La2Pd7In12 (P-6); r²SCAN; states at the Fermi level per eV per atom of its element (La 5d) 0.62; states at the Fermi level per eV per atom of its element (La 4f) 0.076; states at the Fermi level per eV per atom of its element (Pd 4d) 0.15; states at the Fermi level per eV per atom of its element (In 5s) 0.040; states at the Fermi level per eV per atom of its element (In 5p) 0.25
Cu4ZnSn (F-43m); r²SCAN; states at the Fermi level per eV per atom of its element (Cu 3d) 0.078; states at the Fermi level per eV per atom of its element (Zn 3d) 0.006; states at the Fermi level per eV per atom of its element (Sn 5s) 0.024; states at the Fermi level per eV per atom of its element (Sn 5p) 0.38
V2WMo (F-43m); r²SCAN; states at the Fermi level per eV per atom of its element (V 3d) 1.10; states at the Fermi level per eV per atom of its element (W 5d) 0.40; states at the Fermi level per eV per atom of its element (Mo 4d) 0.43
MnAgAu2 (I-4m2); r²SCAN; states at the Fermi level per eV per atom of its element (Mn 3d) 0.28; states at the Fermi level per eV per atom of its element (Ag 4d) 0.048; states at the Fermi level per eV per atom of its element (Au 5d) 0.060